compound & symmetry & functional & result \\
\hline
intermetallic La3NiPt & C2/m & DFT-r2SCAN & states at Fermi level with spin-orbit coupling 0.91 per eV per atom; cohesive energy with spin-orbit coupling 4.84 eV/atom \\
intermetallic IrPtSn4 & P4/mmm & DFT-r2SCAN & states at Fermi level with spin-orbit coupling 0.22 per eV per atom \\
intermetallic MgNiIr4Ga2 & P4/mmm & DFT-r2SCAN & states at Fermi level with spin-orbit coupling 0.35 per eV per atom \\
Mn2NiPt6 & Fmmm & DFT-r2SCAN & states at Fermi level with spin-orbit coupling 0.71 per eV per atom; cohesive energy with spin-orbit coupling 5.05 eV/atom \\